Computed values

DD-r2SCANH with spin-orbit coupling run on orthorhombic Cs2Ca2SbAs (Pmma, no. 51) finished: calculated band gap = 2.69 eV